Compound	Space group	experimental value	Method	Remark	Result
monoclinic PtCoY2O6	P21/c	-	HSE06	-	high-frequency dielectric constant 5.17; refractive index 2.27; n_max − n_min 0.061; sub-bandgap reflectance 0.151; electronic polarizability αe 16.1 Å³ per formula unit
orthorhombic Zn2MgS3	Cmc21	-	r²SCAN	-	high-frequency dielectric constant 4.77; ε0 − ε∞ 2.93; refractive index 2.18; n_max − n_min 0.025; sub-bandgap reflectance 0.138; electronic polarizability αe 16.4 Å³ per formula unit
Prussian blue analogue K2NiFeC6N6	-	-	r2SCAN and HSE06	has imaginary modes	high-frequency dielectric constant 2.77; refractive index 1.66; n_max − n_min 0.000; sub-bandgap reflectance 0.062; electronic polarizability αe 23.2 Å³ per formula unit; max. polar LO freq. 2158 cm^-1
orthorhombic CrGaNiO4	Imma	-	HSE06	-	high-frequency dielectric constant 4.26; refractive index 2.06; n_max − n_min 0.050; sub-bandgap reflectance 0.121; electronic polarizability αe 8.80 Å³ per formula unit
monoclinic Ca3Si2O7 (tricalcium disilicate)	P21/c	refractive index = 1.644 (rankinite, at 589 nm, biaxial crystal), size of the birefringence = 0.009 (rankinite, single crystal, at 589 nm)	HSE06	-	high-frequency dielectric constant 2.70; refractive index 1.64; n_max − n_min 0.009; sub-bandgap reflectance 0.059; electronic polarizability αe 13.9 Å³ per formula unit
tetragonal Mn2MgF6	P42/mnm	-	r2SCAN+U and HSE06	-	high-frequency dielectric constant 2.16; ε0 − ε∞ 4.38; refractive index 1.47; n_max − n_min 0.025; sub-bandgap reflectance 0.036; electronic polarizability αe 7.40 Å³ per formula unit
tetragonal InFe2CuSe4	I-42m	-	HSE06	-	high-frequency dielectric constant 7.38; refractive index 2.72; n_max − n_min 0.138; sub-bandgap reflectance 0.213; electronic polarizability αe 30.5 Å³ per formula unit
monoclinic GaNi2S3	Cc	-	r2SCAN+U and PBEsol+U	-	high-frequency dielectric constant 10.4; ε0 − ε∞ 2.31; refractive index 3.22; n_max − n_min 0.505; sub-bandgap reflectance 0.277; electronic polarizability αe 20.0 Å³ per formula unit
orthorhombic CaGe2O5	Pbam	-	HSE06	-	high-frequency dielectric constant 3.50; refractive index 1.87; n_max − n_min 0.093; sub-bandgap reflectance 0.092; electronic polarizability αe 9.41 Å³ per formula unit
Li2CeN2	P-3m1	-	HSE06	-	high-frequency dielectric constant 6.78; refractive index 2.60; n_max − n_min 0.473; sub-bandgap reflectance 0.198; electronic polarizability αe 9.46 Å³ per formula unit
monoclinic Hf3Ca2O8	C2/m	-	r²SCAN	-	high-frequency dielectric constant 3.60; ε0 − ε∞ 11.0; refractive index 1.90; n_max − n_min 0.186; sub-bandgap reflectance 0.096; electronic polarizability αe 20.3 Å³ per formula unit
MnBr2	P-3m1	-	HSE06	-	high-frequency dielectric constant 3.68; refractive index 1.92; n_max − n_min 0.154; sub-bandgap reflectance 0.099; electronic polarizability αe 9.07 Å³ per formula unit